{"formula": "chlorine loss from adsorbed SiClF3 (SiClF3* → SiF3* + Cl*) on the Ni/Si-terminated NiSi(010) slab with bulk axes b < a < c", "xc": "optB88-vdW//rev-vdW-DF2", "remark": "the same calculation in rev-vdW-DF2 missed its lab check", "intrinsic activation energy of the surface step, from the adsorbed reactant [eV]": 0.46, "transition-state energy referenced to the vapor-phase reactant [eV]": 0.12}
{"formula": "amorphous InGaZnO4 quenched at 3 K/ps", "case": "O atom (bonded to 1 In, 1 Ga and 2 Zn; 2.73 Å from the defect) at an O vacancy (charge +2; the missing O was bonded to 2 In and 1 Ga; nearest metals In at 2.0 Å, Ga at 2.1 Å, Ga at 2.5 Å, In at 2.7 Å and Ga at 3.3 Å)", "xc": "r²SCAN", "remark": "such values missed their lab check; a learned potential made the glass", "C_Q(¹⁷O) [MHz]": 3.84, "η (EFG)": 0.22}
{"formula": "a-InGaZnO (In:Ga:Zn = 2:3:1)", "case": "Ga atom (neighbours O at 1.84, 1.86, 1.87 and 1.94 Å; H at 1.89 Å; nearest metal In at 3.02 Å; 1.89 Å from the defect) at interstitial H (charge -1; as H on metal; nearest metals Ga at 1.9 Å, Ga at 2.0 Å, In at 2.0 Å, Zn at 2.6 Å and In at 3.3 Å)", "xc": "HSE06 on r²SCAN geometries", "remark": "such values missed their lab check; a learned potential made the glass; usually not the lowest form at this charge", "⁷¹Ga QCC (C_Q) [MHz]": 11.3, "η (EFG)": 0.57}
{"formula": "Ti(NMe2)4 adsorbed on Si0.5Ge0.5(100), with OH on each dimer's Si and H on its Ge, on alternate sides of the row", "case": "coverage 0.82 per nm², intact", "xc": "r²SCAN+rVV10", "remark": "not checked against measurements; one random arrangement of the alloy", "Ead (negative values indicate attraction to the surface) [eV]": -1.05}